Simulation summary

PBEsol run on GaAl2PSb2 in No. 44 finished: elastic Debye temperature = 316.1 K